Simulation summary

Q: What does PBEsol, harmonic give for Li4BaAl intermetallic [P-3m1] (element: Ba)?
A: The softest optical mode frequency at q = 0 in GGA-PBEsol (negative if unstable) is 24 1/cm, the PBEsol wavenumber of the highest mode at q = 0 with no LO-TO correction is 401 1/cm, the PBEsol frequency of the softest cell-doubling mode (negative values denote imaginary modes) is 15 1/cm, the PBEsol minimum phonon frequency ω_min (negative if imaginary, otherwise set to 0) is 0 1/cm, the maximum lattice vibrational frequency at the PBEsol level is 409 1/cm and the ⟨ω_ph⟩ from PBEsol is 220 1/cm.

Q: What does PBEsol, harmonic give for LiNiZrN2 [P3m1]?
A: The softest optical mode frequency at q = 0 in GGA-PBEsol (negative if unstable) is 173 1/cm, the PBEsol wavenumber of the highest mode at q = 0 with no LO-TO correction is 529 1/cm, the PBEsol frequency of the softest cell-doubling mode (negative values denote imaginary modes) is 70 1/cm, the PBEsol minimum phonon frequency ω_min (negative if imaginary, otherwise set to 0) is -88 1/cm and the maximum lattice vibrational frequency at the PBEsol level is 602 1/cm.

Q: What does PBEsol, harmonic give for scheelite-type NaTcO4 (element: Na)?
A: The softest optical mode frequency at q = 0 in GGA-PBEsol (negative if unstable) is 91 1/cm, the PBEsol wavenumber of the highest mode at q = 0 with no LO-TO correction is 927 1/cm, the PBEsol frequency of the softest cell-doubling mode (negative values denote imaginary modes) is 39 1/cm, the PBEsol minimum phonon frequency ω_min (negative if imaginary, otherwise set to 0) is 0 1/cm, the maximum lattice vibrational frequency at the PBEsol level is 951 1/cm and the ⟨ω_ph⟩ from PBEsol is 355 1/cm.

Q: What does PBEsol, harmonic give for lead mercury fluoride (PbHg2F6) [I4/mmm]?
A: The softest optical mode frequency at q = 0 in GGA-PBEsol (negative if unstable) is 19 1/cm, the PBEsol wavenumber of the highest mode at q = 0 with no LO-TO correction is 350 1/cm, the PBEsol frequency of the softest cell-doubling mode (negative values denote imaginary modes) is -61 1/cm, the PBEsol minimum phonon frequency ω_min (negative if imaginary, otherwise set to 0) is -61 1/cm and the maximum lattice vibrational frequency at the PBEsol level is 351 1/cm.

Task: estimate the PBEsol, harmonic result for strontium gold silicide (SrAu2Si2) [I4/mmm] (element: Au).
Answer: softest optical mode frequency at q = 0 in GGA-PBEsol (negative if unstable) 51 1/cm, PBEsol wavenumber of the highest mode at q = 0 with no LO-TO correction 273 1/cm, PBEsol frequency of the softest cell-doubling mode (negative values denote imaginary modes) 35 1/cm, PBEsol minimum phonon frequency ω_min (negative if imaginary, otherwise set to 0) 0 1/cm, maximum lattice vibrational frequency at the PBEsol level 290 1/cm and ⟨ω_ph⟩ from PBEsol 152 1/cm

Task: estimate the PBEsol, harmonic result for niobium rhodium germanide (NbRhGe) [Pnma] (element: Ge).
Answer: softest optical mode frequency at q = 0 in GGA-PBEsol (negative if unstable) 101 1/cm, PBEsol wavenumber of the highest mode at q = 0 with no LO-TO correction 295 1/cm, PBEsol frequency of the softest cell-doubling mode (negative values denote imaginary modes) 65 1/cm, PBEsol minimum phonon frequency ω_min (negative if imaginary, otherwise set to 0) 0 1/cm, maximum lattice vibrational frequency at the PBEsol level 298 1/cm and ⟨ω_ph⟩ from PBEsol 189 1/cm

Q: What does PBEsol, harmonic give for TaRuGe [Pnma] (element: Ge)?
A: The softest optical mode frequency at q = 0 in GGA-PBEsol (negative if unstable) is 65 1/cm, the PBEsol wavenumber of the highest mode at q = 0 with no LO-TO correction is 305 1/cm, the PBEsol frequency of the softest cell-doubling mode (negative values denote imaginary modes) is 20 1/cm, the PBEsol minimum phonon frequency ω_min (negative if imaginary, otherwise set to 0) is 0 1/cm, the maximum lattice vibrational frequency at the PBEsol level is 307 1/cm and the ⟨ω_ph⟩ from PBEsol is 171 1/cm.

Task: estimate the PBEsol, harmonic result for YB2C2 [P4/mbm].
Answer: softest optical mode frequency at q = 0 in GGA-PBEsol (negative if unstable) 158 1/cm, PBEsol wavenumber of the highest mode at q = 0 with no LO-TO correction 1348 1/cm, PBEsol frequency of the softest cell-doubling mode (negative values denote imaginary modes) 124 1/cm, PBEsol minimum phonon frequency ω_min (negative if imaginary, otherwise set to 0) 0 1/cm, maximum lattice vibrational frequency at the PBEsol level 1351 1/cm and ⟨ω_ph⟩ from PBEsol 593 1/cm

Q: What does PBEsol, harmonic give for ordered MgIn0.5Ga0.5 [Fm-3m]?
A: The softest optical mode frequency at q = 0 in GGA-PBEsol (negative if unstable) is 75 1/cm, the PBEsol wavenumber of the highest mode at q = 0 with no LO-TO correction is 185 1/cm, the PBEsol frequency of the softest cell-doubling mode (negative values denote imaginary modes) is -17 1/cm, the ω of the most unstable phonon (PBEsol, imaginary given as negative, 0 if none) is -17 1/cm and the maximum lattice vibrational frequency at the PBEsol level is 220 1/cm.

Task: estimate the PBEsol, harmonic result for NaAu4Zn2 intermetallic [I4/mmm].
Answer: softest optical mode frequency at q = 0 in GGA-PBEsol (negative if unstable) 35 1/cm, PBEsol wavenumber of the highest mode at q = 0 with no LO-TO correction 216 1/cm, PBEsol frequency of the softest cell-doubling mode (negative values denote imaginary modes) 28 1/cm, PBEsol minimum phonon frequency ω_min (negative if imaginary, otherwise set to 0) 0 1/cm, maximum lattice vibrational frequency at the PBEsol level 217 1/cm and ⟨ω_ph⟩ from PBEsol 110 1/cm

Task: estimate the PBEsol, harmonic result for half-Heusler NbCoSn (element: Sn).
Answer: softest optical mode frequency at q = 0 in GGA-PBEsol (negative if unstable) 212 1/cm, PBEsol wavenumber of the highest mode at q = 0 with no LO-TO correction 258 1/cm, PBEsol frequency of the softest cell-doubling mode (negative values denote imaginary modes) 100 1/cm, PBEsol minimum phonon frequency ω_min (negative if imaginary, otherwise set to 0) 0 1/cm, maximum lattice vibrational frequency at the PBEsol level 314 1/cm and ⟨ω_ph⟩ from PBEsol 196 1/cm

Q: What does PBEsol, harmonic give for cesium calcium lanthanum telluride (CsCaLaTe3) [Cmcm] (element: Cs)?
A: The softest optical mode frequency at q = 0 in GGA-PBEsol (negative if unstable) is 18 1/cm, the PBEsol wavenumber of the highest mode at q = 0 with no LO-TO correction is 234 1/cm, the PBEsol frequency of the softest cell-doubling mode (negative values denote imaginary modes) is 11 1/cm, the PBEsol minimum phonon frequency ω_min (negative if imaginary, otherwise set to 0) is 0 1/cm, the maximum lattice vibrational frequency at the PBEsol level is 235 1/cm and the ⟨ω_ph⟩ from PBEsol is 92 1/cm.